Within r2SCAN+rVV10 on r2SCAN geometries, the recoil ejection of Cl from the surface of silicon (100)-(2×1) with coadsorbed OH and H (one of each per dimer, non-alternating along the row) after replacement of OH with chlorine to a coverage of 3.4 × 10¹⁴ atoms/cm² (kick along the outward normal to the Cl atom, which has 1 Cl-Si bond to the surface and is outermost, 1.18 nm² cell at 0 K) (remark: the same calculation in r2SCAN missed its lab check on differences between elements' cohesive energies) is found to have a frozen-atom removal energy (to take neutral Cl far away with every atom frozen) of 4.22 eV.